Computed values

The reaction MoO2Cl2 → MoO2Cl* + Cl* at a full inhibitor layer of pyridine (bound by pyridine → C5H4N* + ½ H2; 4.5 per nm²) on clean TiN(100) surface (1.78 nm² supercell, gas pressure 10 Pa) was studied in transition-state theory on r2SCAN+rVV10 (remark: not checked against measurements; from a constrained structure, not a true saddle; the adsorbed precursor is ionized, so this holds only at about one per cell; the top may be a constrained point on the way into the layer; with estimated vibrations), where its Arrhenius activation energy of the reaction from the adsorbed state at 400 °C equals 0.51 eV, its log10(A / s⁻¹) for the reaction from the adsorbed state at 400 °C equals 10.9, its log10(k/s⁻¹) from the adsorbed state at 400 °C equals 7.1 and its lg(rf / s⁻¹) per site, reverse reaction excluded, T = 400 °C equals 2.8.
The reaction Ru(tmm)(CO)3 → Ru(tmm)(CO)2* + CO* (and then CO leaves to the gas; Ru(tmm)(CO)3 = tricarbonyl(trimethylenemethane)ruthenium) on Cu(100) surface with a c(2×2) half layer of Cl in fourfold hollows (1.01 nm² supercell, gas pressure 10 Pa) was studied in transition-state theory on r2SCAN+rVV10 (remark: this method missed its lab check on sticking probabilities; a higher saddle may lie on the way; an upper limit), where its log10 of net reaction events per site per second at 150 °C, disregarding competing reactions equals -21.0, its log10 of net reaction events per site per second at 250 °C, disregarding competing reactions equals -17.0, its log10 of net reaction events per site per second at 350 °C, disregarding competing reactions equals -14.2 and its log10 of net reaction events per site per second at 450 °C, disregarding competing reactions equals -12.2.
Within transition-state theory on HSE06-D3(BJ)//r2SCAN+rVV10, the reaction [C8H17S]* + Hf(NMe2)4 → NMe2* + [C8H17S]Hf(NMe2)3 (Hf(NMe2)4 = tetrakis(dimethylamido)hafnium) at a full inhibitor layer of 1-octanethiol (bound by OctSH + OH* → C8H17S* + H2O; 4.2 per nm²), less one molecule per cell, on a-HfO2 (6.7 OH/nm²) (1.19 nm² supercell, gas pressure 10 Pa) (remark: not checked against measurements; from a constrained structure, not a true saddle; one patch of a glass that a learned potential made; the products lie above the transition state; with estimated vibrations) is found to have an Arrhenius activation energy of the reaction from the adsorbed state at 250 °C of 0.90 eV, a log10(k/s⁻¹) from the adsorbed state at 250 °C of -1.2, a log10(k_rev/s⁻¹) at 250 °C of 12.6 and a log10 of the fraction of impinging molecules that react at 250 °C of -14.0.
The reaction Mo(CO)2(NO)* + H2 → MoH(CO)2(NO)* + H* (with that H on an atom that held the fragment) on amorphous TiO2 with 4.1 OH per nm², carrying the product of O-H* + Mo(MeCp)(CO)2(NO) → O-Mo(CO)2(NO)* + MeCpH (1.46 nm² cell) was studied in r2SCAN+rVV10 (remark: one patch of a glass that a learned potential made), where its Bader charge of the reacting O atom at the transition state equals -1.12 e and its Bader charge of the reacting Mo atom at the transition state equals 1.67 e.
Within optB88-vdW//r2SCAN+rVV10, the reaction N-H* + Ru(tmm)(CO)3 → N-Ru(CO)3(tmm·H)* (Ru(tmm)(CO)3 = tricarbonyl(trimethylenemethane)ruthenium) on NH2-terminated α-cristobalite SiO2(101) (4.9 NH2/nm²) (1.63 nm² supercell) (remark: r2SCAN+rVV10 missed its lab check on barriers; a lower path may exist; the slab has a lower form; the surface is metastable, as it has a lower form) is found to have a reaction barrier from the adsorbed state of 1.04 eV and an apparent barrier (transition state vs. separated reactants) of 0.35 eV.
The reaction O-H* + InCp → O-In* + CpH (InCp = (cyclopentadienyl)indium) at a full inhibitor layer of (dimethylamino)trimethylsilane (bound by SiMe3(NMe2) + H* → SiC3H9* + C2H7N; 2.7 per nm²), less one molecule per cell, on a-Al2O3 (7.2 OH/nm²) (1.11 nm² supercell) was studied in r2SCAN+rVV10 (remark: one patch of a glass that a learned potential made; the slab has a lower form), where its Bader charge of the reacting O atom at the transition state equals -1.56 e, its Bader charge of the reacting H atom at the transition state equals 0.41 e, its Bader charge of the reacting In atom at the transition state equals 0.78 e and its Bader charge of the reacting C atom at the transition state equals -0.25 e.
Within transition-state theory on rev-vdW-DF2//r2SCAN+rVV10, the reaction Cl* + PH2(tBu) → H* + PH(tBu)Cl (PH2(tBu) = (tert-butyl)phosphine) on chlorine-passivated Si0.5Ge0.5(100)-(2×1) surface with a single Cl on every dimer atom (1.22 nm² supercell, gas pressure 10 Pa) (remark: this method missed its lab check on sticking probabilities; a lower path may exist; a lower, reacted state exists; one random arrangement of the alloy; with estimated vibrations) is found to have a log10(k/s⁻¹) from the adsorbed state at 250 °C of -5.2.
The reaction MoOCl4* + H2 → MoHCl4(OH)* on amorphous MoO3 with 4.1 OH per nm² (a model of molybdenum's native oxide), carrying the product of O-H* + MoCl5 → O-MoCl4* + HCl (with that O pulled off the surface) (1.46 nm² cell) was studied in HSE06-D3(BJ)//r2SCAN+rVV10 (remark: not checked against measurements; one patch of a glass that a learned potential made; the precursor's own reaction is doubtful), where its energy change of reaction from isolated reactants to adsorbed products equals 0.80 eV.
Within transition-state theory on r2SCAN+rVV10, tricarbonyl(trimethylenemethane)ruthenium adsorbed on a full inhibitor layer of CF3C2H4SH (bound by CF3C2H4SH → C3H4SF3* + ½ H2; 5.7 per nm²), less one molecule per cell, on Ru(0001) (clean surface) (1.57 nm² supercell, gas pressure 10 Pa) (remark: not checked against measurements; the reference layer relaxed to a lower form; with estimated vibrations) is found to have a log10 of the equilibrium fractional coverage by the intact molecule at 250 °C, ignoring reactions of -7.7.
Within transition-state theory on optB88-vdW//r2SCAN+rVV10, the reaction [C3H4F3S]* + HfCl4 → Cl* + [C3H4F3S]HfCl3 at a full inhibitor layer of CF3C2H4SH (bound by CF3C2H4SH → C3H4SF3* + ½ H2; 6.1 per nm²), less one molecule per cell, on W(110) (clean surface) (1.48 nm² supercell, gas pressure 10 Pa) (remark: not checked against measurements; from a constrained structure, not a true saddle; the reference layer relaxed to a lower form; the top may be a constrained point on the way into the layer; with estimated vibrations) is found to have a log10 of net reaction events per site per second at 150 °C, disregarding competing reactions of -16.0, a log10 of net reaction events per site per second at 250 °C, disregarding competing reactions of -13.2 and a log10 of net reaction events per site per second at 350 °C, disregarding competing reactions of -11.2.
Within HSE06-D3(BJ)//r2SCAN+rVV10, the reaction O-H* + MoCl5 → O-MoCl4* + HCl at a full inhibitor layer of trimethoxy(propyl)silane (bound by Si(nPr)(OMe)3 + H* → SiC5H13O2* + CH4O; 2.0 per nm²), less one molecule per cell, on amorphous WO3 with 4.1 OH per nm² (a model of tungsten's native oxide) (1.46 nm² cell) (remark: not checked against measurements; from a constrained structure, not a true saddle; its electronic state is in doubt; one patch of a glass that a learned potential made) is found to have an apparent barrier (transition state vs. separated reactants) of -0.08 eV, a reaction barrier from the adsorbed state of 0.99 eV and a ΔETS = ETS(with inhibitor) − ETS(without inhibitor), best site on each surface of 0.17 eV.
Within r2SCAN+rVV10, the reaction N-H* + Ru(EtCp)2 → N-Ru(EtCp)* + EtCpH (Ru(EtCp)2 = bis(ethylcyclopentadienyl)ruthenium) at a full inhibitor layer of (dimethylamino)trimethylsilane (bound by SiMe3(NMe2) + H* → SiC3H9* + C2H7N; 2.5 per nm²), less one molecule per cell, on a-Si2N2O (NH2: 1.7 nm⁻², OH: 3.4 nm⁻², NH: 3.4 nm⁻²) (1.18 nm² supercell) (remark: one patch of a glass that a learned potential made; the slab has a lower form) is found to have a Bader charge of the reacting N atom at the transition state of -1.57 e, a Bader charge of the reacting H atom at the transition state of 0.29 e, a Bader charge of the reacting Ru atom at the transition state of 0.80 e and a Bader charge of the reacting C atom at the transition state of -0.17 e.